- amorphous In2O3, O atom (bonded to 4 In at 2.15 to 2.32 Å), defect-free, quenched sample 1: HSE06 on r²SCAN geometries (remark: such values missed their lab check; a learned potential made the glass; the sign means little, as η is near 1) C_Q (e²qQ/h) of ¹⁷O -1.45 MHz